Ru(CO)5 + 1,3-CHD thermal ALD of Ru on an Ru(0001) substrate, doses: 10 Pa for 2 s then 100 Pa for 10 s, with 5 s purges, chd: 1,3-cyclohexadiene / a mean-field microkinetic model on r2SCAN+rVV10//rev-vdW-DF2 (worse than guessing on published processes) (remark: this model missed its lab check; the model has no sink for the precursor's carbon, so any that stays limits growth; unlimited, CVD-like growth from an endless supply of gas, with solid C favoured) / net Ru growth per cycle (200 °C) 37 atoms/nm² / net Ru growth per cycle (300 °C) 4700 atoms/nm²